First-principles data

According to DFT (PBEsol), the band of the O-H stretch of hydrogen-bonded OH bonded to Si (one mode per cell) on amorphous SiO<sub>2</sub> with 2.1 OSiMe3/nm² and 2.1 OH/nm² (1.5 nm² cell) (remark: not checked against measurements; one small patch, and a learned potential made the glass; rough, from few k-points) has an infrared intensity (per cell, summed over both in-plane directions) of 2100 km/mol.
At the DFT (PBEsol) level, the band of the Si-H stretch of SiH bonded to three Si (4 modes per cell) at the reacting site before the step Si-H* + RuCp2 → Si-Ru(C5H5)* + CpH on Si(100)-(2×1), with one H on each dimer atom (1.2 nm² cell) (remark: not checked against measurements) shows an infrared intensity (per cell, field normal to the surface) of 55 km/mol.